Simulation summary

When Al2GaScN4 (Cmmm, orthorhombic) (at 16 GPa) is calculated with HSEsol, the calculated band gap is 3.36 eV.

When unstrained GeO2 (rutile, P42/mnm) is measured, the optical gap is 5.35 eV (direct-allowed transition). When β-cristobalite-type GeO2 (I-42d, tetragonal) (-1.2% uniaxial strain along [001]) is calculated with DD-RSH-CAM, the calculated band gap is 8.66 eV.

We ran HSE06 on Nb2RuCu (Cmmm) and found that its calculated band gap is 0.00 eV.

We ran PBEsol on Ga3Pd2La (P6/mmm, hexagonal) (on the lattice of LaCu2Ga3) and found that its calculated band gap is 0.00 eV.

We ran PBEsol on ZnSr2 (I4/mcm, tetragonal) and found that its calculated band gap is 0.00 eV.

When TiSi2C3 (P3m1, trigonal) (at 5 GPa) is calculated with evGW0@r2SCAN, the calculated band gap is 1.79 eV.

We ran HSE06+D3(BJ) on PtHf2Se3STe2 (Cm, monoclinic) (+3% biaxial strain in the (001) plane, other dimensions held) and found that its calculated band gap is 0.82 eV.

We ran optB88-vdW on PdCoMn4Ta6 (I4/mmm, tetragonal) and found that its calculated band gap is 0.00 eV.